Calculated properties

gaseous Si(NMe2)4, name: tetrakis(dimethylamino)silane / B2GP-PLYP-D3(BJ)//ωB97X-D3(BJ) (remark: not checked against measurements) / vertical ionization energy: 7.41 eV / adiabatic ionization energy: 7.11 eV
ZrNi2Al5 (space group I4/mmm), r2SCAN structure / LAK / ballistic conductance per area (across the (001) plane): 0.289 ×10¹⁵ S/m² / ballistic conductance per area (across the (100) plane): 0.513 ×10¹⁵ S/m² / ballistic conductance per area (across the (110) plane): 0.516 ×10¹⁵ S/m² / ballistic conductance per area (across the (101) plane): 0.499 ×10¹⁵ S/m² / ballistic conductance per area (across the (111) plane): 0.509 ×10¹⁵ S/m²
an isolated pair of neutral Al and Hf atoms, lowest electronic state found / scalar-relativistic r2SCAN / highest occupied orbital energy (0.25 Å apart): -4.77 eV / highest occupied orbital energy (0.3 Å apart): -4.33 eV / highest occupied orbital energy (0.35 Å apart): -4.47 eV / highest occupied orbital energy (0.4 Å apart): -4.61 eV / highest occupied orbital energy (0.45 Å apart): -4.61 eV / highest occupied orbital energy (0.5 Å apart): -4.36 eV
gas-phase reaction cyclo[C(CH(CH3)2)CH2CH2C(CH3)CHCH] → cyclo[C(C(CH3)2)CH2CHC(CH3)CHCH] + H2 / transition-state theory on PBE0-D3(BJ) with Lindemann falloff (remark: the same calculation in ωB97M-V missed its lab check on main-group rates) / log10 of the rate constant in s⁻¹ (300 °C, in 100 Pa of N2): -25.5
Ni(EtCp)2 adsorbed on bare Cu(111), molecular adsorbate, areal density 0.67 nm⁻² / r2SCAN+rVV10 (remark: this method missed its lab check; at best metastable, as a reacted form is lower in r2SCAN+rVV10) / adsorption energy (negative if bound): -1.36 eV
unsupported 8-cation-layer (011) slab cleaved from ferroelectric o-HfO2 (Pca21), polar c axis, 2 O replaced with F (2 F per O) on each face of a 37 Å² surface cell / r2SCAN+rVV10 (remark: not checked against measurements) / effective coordination number in cation layer 1 (counted from the polarization's positive face): 5.6 / effective coordination number in cation layer 2 (counted from the polarization's positive face): 6.9 / effective coordination number in cation layer 3 (counted from the polarization's positive face): 6.5 / effective coordination number in cation layer 4 (counted from the polarization's positive face): 6.5 / effective coordination number in cation layer 5 (counted from the polarization's positive face): 6.5 / effective coordination number in cation layer 6 (counted from the polarization's positive face): 6.6
the reaction Al(C2H5)(Cp)* → Al(C2H5)* + (Cp)* on Al/Ir-terminated IrAl(110) / optB88-vdW//rev-vdW-DF2 (remark: the same calculation in rev-vdW-DF2 missed its lab check; the barrier may be too low, as DFT didn't follow the whole path) / activation barrier from the adsorbed reactant: 1.19 eV
free-standing (0001) film of 4 cation layers cut from layered hexagonal (P63/mmc) AlN, Miller indices referred to a 3.3 × 3.3 × 4.1 Å cell, clean surface / HSE06 on r2SCAN+rVV10 geometries (remark: not checked against measurements) / surface energy (mean of both faces): 0.89 J/m² / energy relative to the bulk wurtzite (P63mc) phase: 486.4 meV per cation / energy of the crystal that it was cut from relative to the bulk wurtzite (P63mc) phase: 227.8 meV per cation / magnitude of the difference between its faces' vacuum levels: 0.00 eV
PtSi (space group Pnma), randomly placed Pt atoms on Si sites, 12.0 defects per 100 lattice sites, i.e. 24% of the Si sublattice / DFT-PBEsol (remark: the perfect host distorts too; part may come from the host's own distortion; the lattice partly rebuilt itself on relaxing; a cell changed shape, which a film might not allow) / root-mean-square displacement of the atoms from their lattice sites: 0.39 Å / largest principal strain against the perfect crystal at equal volume (in any cell, uncertain by up to 2 points): 7.7 %
InGaZnO4 (space group P2/m), Pt on Ga's site, with its cations ordered, net spin 0 μB at charge +1 and 1 μB at charge 0 / HISS + one-dimensional multiphonon theory with HSE06 coupling (remark: a lower electronic state was found; such values missed their lab check badly, and real capture can be far faster) / direct multiphonon capture cross-section at 300 K (hole capture at charge 0): 1.9e-16 cm²
MoO2Br2 adsorbed on Si-terminated tetragonal MoSi2(112) precovered with 12.1 O per nm², 1.24 nm² cell / rev-vdW-DF2 (remark: this method missed its lab check on clean surfaces; the surface itself rearranges; the layer rearranges into a higher form than its reference, and a lower one may exist; it may split as it lands; an adsorbed state may be short-lived; the layer has a lower arrangement that the search missed; may include a further rebuilding of the surface; it binds differently on the clean surface) / change in adsorption energy from the clean surface (positive if weaker): 1.48 eV
epitaxial Ag strained to the in-plane lattice of Pd(111), 1 monolayer / r2SCAN+rVV10 (remark: the slab's magnetism may be an artefact) / work function: 4.68 eV / shortest distance from the first layer to substrate Pd: 2.82 Å / Bader charge per atom of the first layer: 0.05 e / magnitude of the top layer's Hirshfeld spin moment per atom: 0.01 μB / top layer's d-band centre relative to the Fermi level: -4.25 eV
Mo (space group Im-3m), solute Co on the (110) surface, unreconstructed, with the step along [1-11], on the vicinal (5 4 -1) surface with terraces 11.5 Å wide, one Co per 8.1 Å of step, with Co in place of a top-layer Mo atom at the step's foot / DFT-PBEsol / height above the unrelaxed step edge: -2.31 Å / offset from the unrelaxed step edge towards the lower terrace: 1.29 Å / shortest Co-Mo distance: 2.60 Å
a 6-atom Ir cluster on Si(111), with one CH3 on each top Si atom, lowest form found, unreacted with the surface / DFT-PBEsol (remark: the same calculation in r2SCAN+rVV10 missed its lab check; may include a change of the surface itself; an atom lies within the surface; includes the cost of raising sunken adatoms to the surface; a larger cell may hold a lower, longer shape; rests on an intact structure that is metastable against reacting with the surface; a cluster changed between flat and heaped in this method; the flat form isn't level) / binding energy per atom against isolated adatoms (positive if bound): 0.09 eV / energy to detach one atom as an isolated adatom: 1.23 eV
wz-AlN with a cation-site La concentration of 8.33%, (0001) film, +1% epitaxial strain, one Al44La4N48 SQS supercell / DFT (r2SCAN) (remark: not checked against measurements) / longitudinal sound speed along c at open circuit: 9.62 km/s
water molecule taken up intact or as two OH groups by an amorphous oxide of indium, gallium and zinc in the atomic ratio 2:1:1, mean over sites beside voids, Fermi level at the conduction band minimum, against water vapour / hybrid DFT (HSE06) (remark: a learned potential made the glass; not checked against measurements, and a related check on crystals missed; without dispersion) / formation energy (charge 0, as two hydroxyls): -0.90 eV / formation energy (charge 0, as a whole molecule): -0.38 eV
monoclinic ZrO2(-111), hydroxylated (4.5 bridging OH per nm²), reaction RuCpEt(CO)2 → Ru(C5H5)(CO)2* + Et* (RuCpEt(CO)2 = dicarbonyl(cyclopentadienyl)(ethyl)ruthenium), lateral cell area: 1.33 nm² / r2SCAN+rVV10 (remark: not checked against measurements) / reaction energy (from the separated reactants to the adsorbed products): 0.27 eV
F at the Rh/TiN coincidence phase boundary with (111) planes facing each other and N-terminated TiN, 1 solute per 1.00 nm², 16:13 surface unit cell match, twist angle 13.9°, TiN strain -0.4% and -0.4% / DFT-PBEsol (remark: the same calculation in r2SCAN missed its lab check; an idealized interface, with no sites tried inside the TiN; a lower, rearranged form isn't counted) / Rice-Wang change in the work of separation per solute atom (negative if embrittling) (solute on the Rh fracture surface): -2.33 eV
a-Nb2O5, reaction Nb-O + H2O → Nb-OH + H-O of one molecule with one Nb-O bond, product state at one 3.99 Å bond chosen for a low-energy transition state, attacked Nb bonded to 6 O, leaving O bonded to 2 Nb at 55° and 167° to that bond / r2SCAN+rVV10 (remark: a learned potential made the glass; other bonds change too; the molecule splits at another bond first; the attacked bond doesn't fully break) / distance from the attacked Nb to the leaving O: 3.73 Å / distance from the attacked Nb to the molecule's O: 1.82 Å / distance from the molecule's O to the transferred H: 2.43 Å / distance from the leaving O to the transferred H: 0.98 Å
NiSi (space group Pnma), In migration by the vacancy mechanism, on Si's site, paired with a vacancy of Si, axes b < a < c / optB86b-vdW on r2SCAN geometries (remark: not checked against measurements) / solute-vacancy binding energy (positive if they attract): 0.17 eV
W (110), bare, reaction HfCl4 → HfCl4* (between the inhibitors) at a full inhibitor layer of diethyl disulfide (bound by Et2S2 → 2 C2H5S*; 2.7 per nm²), less one molecule per cell,, lateral cell area: 1.48 nm² / optB88-vdW//r2SCAN+rVV10 (remark: not checked against measurements; the inhibitors move aside, over an unknown barrier; the top may be a constrained point on the way into the layer) / transition-state energy (relative to the separated reactants): -0.71 eV
Ru self-diffusion in bulk hcp Ru / DFT (r2SCAN) (remark: this method missed its lab check) / activation energy including any defect formation: 5.27 eV
YAG (Y3Al5O12) (space group Ia-3d), La on Y's site / hybrid DFT (HSE06) (remark: this charge state isn't settled) / distance from the La atom to its nearest neighbour, O (charge +2): 2.37 Å / displacement of the La atom from the lattice site (charge +2): 0.25 Å / distance from the La atom to its nearest neighbour, O (charge +1): 2.37 Å / displacement of the La atom from the lattice site (charge +1): 0.01 Å / distance from the La atom to its nearest neighbour, O (charge -1): 2.41 Å / displacement of the La atom from the lattice site (charge -1): 0.07 Å
second intermediate in the aqueous cleavage of the Al-O bond of Al(OH)2(H2O)-OSi(OH)3 (a cluster model of a silicate of Al) by HO2⁻ (keeping its O-O bond), 3 further explicit waters, etchant at 1 mol/L, a path on which the metal first binds the new group; at this point: with the bond whole and a new group other than water on the metal / ωB97M-V/SMD//B3LYP-D4 / Al-O Wiberg bond order (bond to the leaving group): 0.28 / intrinsic atomic orbital charge on the central Al: 1.46 e / intrinsic atomic orbital charge on the leaving O: -0.86 e
diamond-cubic Ge (space group Fd-3m), Cr on Ge's site, charge -1, 3 unpaired electrons / DFT (r2SCAN) / displacement of Cr from the lattice site: 0.09 Å
3-layer stack of MoSi2N4 in AbBcBbA CaAbAaC AcCbCcA stacking, stacking order: bottom → top, anions: uppercase / HSE06 on r2SCAN+rVV10 geometries (remark: not checked against measurements) / share of the conduction band minimum on layer 2 from the bottom: 0.00 % / share of the conduction band minimum on layer 3 from the bottom: 0.00 %
dissociation of Al(N(CH3)2)3Cl* into Al(N(CH3)2)2Cl* and N(CH3)2* on Al-terminated Al3Ti(110) / rev-vdW-DF2 (remark: this method puts whole depositions too far uphill) / reaction energy (each species adsorbed separately): -0.91 eV
a free-standing (11-20) film of 4 cation layers cut from α (corundum, R-3c) Al2O3, indexed on a 4.8 × 4.8 × 13.0 Å cell, bare / r2SCAN+rVV10 (remark: not checked against measurements) / spacing between cation layers 1 and 2 (counted from the surface, mean of both faces): 2.357 Å / spacing between cation layers 2 and 3 (counted from the surface, mean of both faces): 2.388 Å
gas-phase bond fission of HfFCl yielding HfF + Cl / PBE0-D3(BJ)//ωB97X-D3(BJ) (remark: not checked against measurements) / bond dissociation energy at 0 K: 5.04 eV
self-trapped holes (a peroxide at charge +2) in amorphous In-Ga oxide (In:Ga = 2:1), on atoms within a few Å of an O site at the top of the valence band, originally bonded to Ga at 1.86 Å, Ga at 1.87 Å, In at 2.15 Å / DD-PBE0 (remark: a learned potential made the glass; not checked against measurements, and a related check on crystals missed; a single hole may be bound too weakly; one site in one model; includes a lasting rearrangement of the glass) / transition level below conduction band (+2/+1): 1.22 eV / transition level below conduction band (+1/0): 2.09 eV / transition level above valence band (+2/+1): 2.07 eV / transition level above valence band (+1/0): 1.21 eV
the aqueous equilibrium [Hf(OH)6]²⁻ + C6H6O2 ⇌ [Hf(C6H4O2)(OH)4]²⁻ + 2 H2O, ligand, in any protonation state: catecholate / ωB97M-V/C-PCM//B3LYP-D4 with no outer waters (remark: not checked against measurements, and ωB97M-V/SMD's mean absolute error on binding constants is 8.1 log units) / log10 of the equilibrium constant at 25 °C: 13.3
AsGaIn≡As• near Al2O3 on As-terminated In0.5Ga0.5As(001), 0.9 Å into the In0.5Ga0.5As from interface 1, the upper As-terminated (001) face of In0.5Ga0.5As against Al2O3, Fermi level at the VBM of In0.5Ga0.5As, against H2 molecules / DFT (r2SCAN) (remark: one site in one model; not checked against measurements) / formation energy from the H-passivated site (charge -1): 0.45 eV